We ran HSE06 on the H-decorated O vacancy close to the interface of SiO<sub>2</sub> on Si(001) (0.5 Å deep in a-SiO<sub>2</sub>, measured from interface 1) (remark: one site in one model; not checked against measurements) and found that its defect passivation energy with chemical potentials set by H<sub>2</sub> molecules (Fermi energy at Si midgap, negative if exothermic) is 0.74 eV.
When (C_O + H) near the a-SiO<sub>2</sub>/a-InGaZnO<sub>4</sub> interface (model 2) (3.7 Å deep in a-InGaZnO<sub>4</sub>, measured from interface 1) is calculated with HISS (remark: one site in one model; includes a wider rearrangement of the stack; an unsure charge correction; the passivant doesn't stay bonded at the defect; its depth differs with its charge; not checked against measurements), the passivation energy with respect to molecular H<sub>2</sub> for E<sub>F</sub> at midgap of amorphous InGaZnO<sub>4</sub> (exothermic < 0) is -1.17 eV.